First-principles data

With DFT-r2SCAN, we obtain for a (11-20)-oriented surface of trigonal InAlNSb in No. 156 (3.9 Å thin film) a surface energy σ of 0.20 J/m2. Calculations on the (010) surface of Sc2InAlN4 in C2/m (7.9 Å film) with PET-MAD-S 1.6 (machine-learned potential) yield a surface energy σ of 2.54 J/m2. Calculations on a (110)-oriented surface of gold (Au) (13.0 Å thin film) with r²SCAN+SOC (remark: doubtful: it includes the strain energy of another functional's geometry) yield a surface energy σ of 1.12 J/m2. Experimentally, Au (Fm-3m) has a mean surface energy of 1.35 J/m² (solid-vapor interface). Calculations on a (100)-oriented surface of orthorhombic Ti2CoNiSi2 in No. 31 (5.5 Å thin film) with DFT-PBE yield a surface energy σ of 2.50 J/m2. Calculations on the (100) surface of InCu3O2 in P2 (9.1 Å film) with DFT (LDA) (remark: doubtful: it includes the strain energy of another functional's geometry) yield a surface energy σ of 0.57 J/m2. Calculations on the (11-20) surface of NaBiSSe in R3m (6.1 Å film) with DFT-PBE (remark: doubtful: it includes the strain energy of another functional's geometry) yield a surface energy σ of 0.54 J/m2. With DFT-PBEsol, we obtain for a (11-20)-oriented surface of rhombohedral silver indium telluride (AgInTe2) in No. 166 (6.3 Å thin film) a surface energy σ of 0.52 J/m2. With DFT-PBEsol, we obtain for the (10-10) surface of LiCl in P63mc (13.6 Å film) (remark: doubtful: it includes the strain energy of another functional's geometry) a surface energy σ of 0.22 J/m2. Calculations on a (11-20)-oriented surface of hexagonal Mo3CrN4 in No. 187 (4.2 Å thin film) with SevenNet-l3i5 (machine-learned potential) yield a surface energy σ of 1.76 J/m2. Calculations on a (11-20)-oriented surface of trigonal In3As2Sb in No. 156 (6.6 Å thin film) with PET-OMAD-S (machine-learned potential) yield a surface energy σ of 0.48 J/m2. With PET-OMat-S (machine-learned potential), we obtain for a (100)-oriented surface of orthorhombic Ga4AlBi5 in No. 44 (9.0 Å thin film) a surface energy σ of 0.32 J/m2. Calculations on the (11-20) surface of MgZnSe2 in P3m1 (10.2 Å film) with DFT-PBE (remark: doubtful: it includes the strain energy of another functional's geometry) yield a surface energy σ of 0.32 J/m2.